Compound, Symmetry, Case, Theory, Remark, Result
magnesium aluminate spinel, -, Ru interstitial, r²SCAN with HSE06 band edges, a lower state may be missing; the carriers may be the host's own; a charge may not be stable, highest stable defect charge state 5 e
non-crystalline HfO2 carrying 6.7 fluorine atoms per nm² of surface, -, "surface Hf atom (bonded to 6 O, and to Cl of the adsorbate; 3.9 Å below the adsorbate-free surface's top heavy atom) beside intact adsorbed ZrCl4, surface coverage 0.84 nm⁻²", HSE06 ΔSCF on r²SCAN+rVV10 geometries, "its lab check passed, but had no case like this; one small patch, and a learned potential made the glass; the surface is metastable, as it has a lower form; a bond of the surface opens; less sure for a transition metal in a compound", Hf 4f7/2 chemical shift referenced to the substrate's own Hf 4f7/2 line 0.58 eV
theta-alumina, -, "Zn interstitial, lowest-energy structure on the migration pathway", HSE06, not checked against measurements, "lowest of the three principal elastic dipole components, charge +2, Fermi level pinned to the VBM (positive = lattice dilation) 5.5 eV; second-largest principal value of the elastic dipole tensor P_ij at q = +2 with the Fermi level at the valence band edge (positive sign for expansion) 18.9 eV; maximum principal elastic dipole, charge +2, E_F − E_VBM = 0 (positive for expansion) 28.1 eV"
structurally distorted (100)-oriented cubic TaN with a bare surface, -, "surface N atom (bonded to 5 Ta, and to Si of the adsorbate; 0.6 Å below the adsorbate-free surface's top heavy atom) beside intact adsorbed SiH2(NEt2)2, surface coverage 0.65 nm⁻²", r²SCAN on r²SCAN+rVV10 geometries, "the thin slab distorts; the surface is metastable, as it has a lower form", "Bader atomic charge q(N) in the electronic ground state -2.01 e; Bader charge on N in the core-hole state, including the charge of the hole -1.60 e"
amorphous InGaZnO4 quenched at 270 K/ps, -, O vacancy holding one H (charge -1; with two electrons trapped on metals), r2SCAN, not checked against measurements; a learned potential made the glass; with the core hole its sign may differ; most sites may ionize in a larger cell; some sites aren't minima in HSE06; some sites include a lasting rearrangement of the glass; most sites are probably less stable than at charge +1, "initial-state O 1s ΔBE scatter (1σ) among 26 sites, each averaged over O within 4 Å of the defect, relative to the same atoms without the defect 0.12 eV"
β-Si3N4(10-10) with surface group densities of 4.5 nm⁻² for NH2 and 4.5 nm⁻² for NH, -, "etch step (*N)SiF3 + HF(g) → *NH + SiF4(g) (HF breaking the last Si-N back bond, with a neighbouring group of the surface as the proton's relay; once the site has reacted with 2 HF; the site also has a dative bond to *NH2), 1.32 nm² surface cell", rev-vdW-DF2//r²SCAN+rVV10, r2SCAN+rVV10 missed its lab check on barriers, "forward barrier from the adsorbed state 1.45 eV; E(TS) − E(separated reactants) 0.65 eV; ΔE‡_rev (adsorbed products → TS) 1.37 eV; maximum energy increase from any state to any later state along the reaction path, counting desorption 1.45 eV"
non-crystalline La2O3, -, "reaction La-O + H2 → La-H + H-O of one molecule with one La-O bond, on average for 2 bonds taken as representative", rev-vdW-DF2 on r²SCAN+rVV10 geometries, "barely checked against measurements; a learned potential made the glass; probably about 0.2 eV too low, to judge by coupled cluster on molecules; the search is unsure in glasses with a metal; many such bonds gave no path; the molecule may have easier ways to react; at some sites the attacked bond doesn't fully break; the product is barely a minimum; at some sites it includes a lasting rearrangement of the glass", transition-state energy relative to the gas-phase molecule and pristine glass 0.95 eV
amorphous GeS2, -, "reaction Ge-S + NH3 → Ge-NH2 + H-S of one molecule with one Ge-S bond, at one 2.42 Å bond picked for a low product, with the attacked Ge bonded to 2 S, and the leaving S to 2 Ge at an angle of 89° to the bond", transition-state theory on r²SCAN+rVV10, not checked against measurements; a learned potential made the glass; may be several orders of magnitude too high; the highest of 2 saddles; includes a lasting rearrangement of the glass; no tunnelling or back reaction, "log10 of the reaction rate per bond in s⁻¹ at 25 °C, in equilibrium with the gas at 1 bar 0.2"
cleavage of the Ge–Ge bond in Ge(OH)F2-GeH3 (Ge cluster model) by HF in aqueous solution, -, "3 additional explicit water molecules, 1 M etchant, associative mechanism", ωB97M-V/SMD//B3LYP-D4, this method missed its lab check; ωB97M-V's barriers for Ge and SiGe are far above those from measured etch rates, "ΔG‡(25 °C, largest rise from reactants or any earlier minimum) 199.2 kJ mol⁻¹; log10(k_Eyring/s⁻¹) per bond at 25 °C with 1 mol/L etchant -22.1; log10 of the bimolecular Eyring rate constant per bond (L mol⁻¹ s⁻¹, 25 °C, dilute limit) -22.1"
polar o-phase (Pca21) Hf0.5Zr0.5O2 (111) layer between two grounded Ir (111) contacts, -, "6 cation planes thick, ordered alloy, fcc Ir strained to fit the film, abrupt single-domain model, polarization counted from cubic fluorite, with 1/2 O removed for each outermost cation at its top interface, polarized toward the top interface", PBEsol with a finer k-mesh on r²SCAN+rVV10 geometries, the same calculation in HSE06 missed its lab check, E_C − E_F at the interface that the polarisation points away from 1.78 eV; conduction-band offset from the electrode Fermi level (P toward the interface) 1.69 eV; Φ_p (P pointing away from the interface) 2.23 eV; hole Schottky barrier height with polarization pointing toward the interface 2.32 eV
zinc-blende GaAs, F-43m, "Ir on Ga's site, net spin 2 μB at charge 0 and 3 μB at charge -1", DD-r²SCAN, "the spin is unsure; the carrier changes its orbital on the way; such barriers missed their lab check, and real ones can be far lower", "height of the crossing point above the initial-state minimum in the configuration coordinate diagram, electron capture at q = 0 0.25 eV; Marcus barrier for conduction-band electron capture by the 0 charge state 0.26 eV; Marcus barrier for hole capture in charge state -1 0.95 eV"
clean AlN(10-10) slab, -, "surface Al atom (bonded to 3 N, and to F of the adsorbate; level with the adsorbate-free surface's top heavy atom; one of 2 alike) beside reacted XeF2 (split into Xe (on Al) and 2 × F (on Al)), surface coverage 1.08 nm⁻²", r²SCAN ΔSCF on r²SCAN+rVV10 geometries, "its lab check passed, but had no case like this; its calibration, in a metal, may not carry over; other products may be lower; less sure, as electrons probably drifted into a level that the hole pulls down", "Al 2p3/2 binding energy (referenced to the vacuum level of the adsorbate-free surface, calibrated to one measured line) 78.09 eV"
OH-terminated α-cristobalite SiO2(101) with 4.9 single Si-OH groups per nm², -, "band of the O-H stretch of weakly hydrogen-bonded OH bonded to Si (one mode per cell) at the reacting site after the step O-MoCl4* + H2S → O-MoCl3(SH)* + HCl (earlier: MoCl5 binds at O-H and loses Cl as HCl), cell area 1.6 nm²", r²SCAN+rVV10, the product may have lower forms, average bond length for the stretching mode 0.969 angstrom; Cartesian spring constant between the bonded atoms along the internuclear axis 46.8 eV/Å²; d_HB(H···O) 2.27 angstrom
the gas-phase ligand exchange Ta(CH3)3Cl2 + SiCl(CH3)3 → Ta(CH3)2Cl3 + Si(CH3)4, -, -, ωB97X-D3(BJ), -, entropy of the singlet transition state relative to the separated reactants at 298 K and 1 bar -204.0 J/(mol K); change in zero-point energy on going from the free reactants to the singlet transition state 10.9 kJ mol⁻¹
"anatase TiO2:In,V (1 In and 1 V at Ti sites, 16-formula-unit cell)", -, "lowest-energy config. found, stress = 0, SG P1, ideal anatase axes, a ≤ b, single domain, const. strain, T = 0 K", r²SCAN+rVV10 with PBEsol's Born charges and ε∞, "this method missed its lab check; the cell is polar, so this may be a frozen ferroelectric's response", isotropic average of the static dielectric tensor 56.4; static relative permittivity along the a axis 92.8; static κ along the b axis 47.7; static permittivity parallel to the c axis 28.8
anatase-TiO2 (101) surface without adsorbates, -, "reaction ZnEt* → Zn* + Et* (further dissociation; following ZnEt2 → ZnEt* + Et*; the grafted Zn is bonded to two O of the surface), 1.16 nm² surface cell", r²SCAN+rVV10, not checked against measurements, "energy change of the reaction 1.37 eV; ΔE_rxn, product at the best site found 1.24 eV"